Simulation summary

With DFT-PBEsol, we obtain for YbAg₂Si₂ in No. 139 a density of states within about 0.2 eV of the Fermi level of 1.321 states/eV per atom.
With PBEsol+DMFT, we obtain for WMoS₄ in No. 8 a largest lasting moment of a d shell in the paramagnet of 0.000 μB and a largest instantaneous moment of a d shell of 1.720 μB.
With DFT-r2SCAN, we obtain for Au₂Sn₃ in No. 167 a density of states within about 0.2 eV of the Fermi level of 0.410 states/eV per atom.
Calculations on Ba₃In₂AsP₃ in No. 8 with DFT-r2SCAN yield a mean electron effective mass of 0.34 m_e.
With PET-OMat-S (machine-learned potential), we obtain for Sb(Bi) (site 2 of 2) in Ba₈Bi₅Te in No. 82 (on 1 of 10 sublattice sites) a substitution energy of -0.30 eV.
With DFT-r2SCAN, we obtain for Sr₂Al₇Si in No. 115 a lattice constant a of 4.481 Å and a lattice constant c of 10.93 Å.
With DFT-r2SCAN, we obtain for P substituting for N in Zr6N in C2/m (1 in 4) a substitution energy of 2.10 eV.
With DFT (LDA), we obtain for the Ti₂Mo(001) surface in No. 139 (film 14.1 angstroms in thickness) (remark: doubtful: it includes the strain energy of another functional's geometry) a surface energy of 1.70 J/m2.
With DFT-r2SCAN, we obtain for the InGaAlSb₃(110) surface in No. 38 (film 8.2 angstroms in thickness) (remark: doubtful: the cells may differ in a second way, such as a distortion that only some of them made, so their differences needn't come from the stated change) a work function of 4.43 eV.
Calculations on a slab cut parallel to the (100) plane of TiNb₂Ga₂ (around 14 Å in thickness, indices relative to the ordered structure's axes, outermost Ga exchanged for Ge) with DFT-r2SCAN yield a net magnetic moment of 0.21 μB/atom.
Calculations on Pd(Zn) in ilmenite-type zinc metagermanate in No. 148 (on 1 of 8 sublattice sites) with DFT-r2SCAN yield a net spin moment of the cell of 2 μB and a largest spin moment on one atom of 1.350 μB.
Calculations on Ir₃Si₂ in No. 164 with r²SCAN-L yield a density of states within about 0.2 eV of the Fermi level of 0.203 states/eV per atom.